DFT results

Crystal, Case, Method, Remark, Effective coordination number (ECoN) of cation layer 1 from the positive polar face, Effective coordination number (ECoN) of cation layer 2 from the positive polar face, Effective coordination number (ECoN) of cation layer 3 from the positive polar face, Effective coordination number (ECoN) of cation layer 4 from the positive polar face, Effective coordination number (ECoN) of cation layer 5 from the positive polar face, Effective coordination number (ECoN) of cation layer 6 from the positive polar face
"free-standing HfO₂ slab (parent phase: polar orthorhombic Pca21, orientation: (111), cation layers: 8)", "unpassivated film, lattice optimized in the film plane, pre-relaxation areas, c is the polar axis", r2SCAN+rVV10, not checked against measurements, 5.7, 6.7, 6.6, 6.6, 6.6, 6.6